Simulation summary

r²SCAN predicts that K2IrCl4F2 in I4/mmm has an Ir spin moment magnitude (with SOC) of 0.37 Bohr magnetons.
r2SCAN+U predicts that K6PuO6 in R-3 has a Pu spin moment magnitude (with SOC) of 0.00 Bohr magnetons and a net μ_spin (SOC) of 0.00 μB per formula unit.
r²SCAN gives Cu3Ir4O12 in Im-3 an Ir spin moment magnitude (with SOC) of 0.05 Bohr magnetons and a net μ_spin (SOC) of 2.15 μB per formula unit.
r2SCAN+rVV10 predicts that LaScSb in I4/mmm has a La spin moment magnitude (with SOC) of 0.33 Bohr magnetons, a Sc spin moment magnitude (with SOC) of 0.66 Bohr magnetons and a net μ_spin (SOC) of 1.79 μB per formula unit.
r²SCAN gives Sr2HfIrO6 in Fm-3m an Ir spin moment magnitude (with SOC) of 0.24 Bohr magnetons and a net μ_spin (SOC) of 0.53 μB per formula unit.
r²SCAN gives LiPb2IrO6 in R3 an Ir spin moment magnitude (with SOC) of 0.14 Bohr magnetons and a net μ_spin (SOC) of 0.25 μB per formula unit.
r²SCAN gives NiPt5P in P4/mmm a Ni spin moment magnitude (with SOC) of 1.34 Bohr magnetons.
r2SCAN+U gives Rb6PuO6 in R-3 a Pu spin moment magnitude (with SOC) of 0.00 Bohr magnetons and a net μ_spin (SOC) of 0.00 μB per formula unit.
r²SCAN gives Rb2LiHg3F12 in R-3 a Hg spin moment magnitude (with SOC) of 0.32 Bohr magnetons, a F spin moment magnitude (with SOC) of 0.16 Bohr magnetons and a net μ_spin (SOC) of 2.92 μB per formula unit.
r²SCAN predicts that Sr3CaIrO6 in R-3c has an Ir spin moment magnitude (with SOC) of 0.10 Bohr magnetons and a net μ_spin (SOC) of 0.18 μB per formula unit.
r²SCAN predicts that BaIrV2O8 in P-3 has an Ir spin moment magnitude (with SOC) of 0.03 Bohr magnetons.
r²SCAN gives Tl3CrTi2S6 in C2/m a Cr spin moment magnitude (with SOC) of 2.65 Bohr magnetons and a Ti spin moment magnitude (with SOC) of 0.13 Bohr magnetons.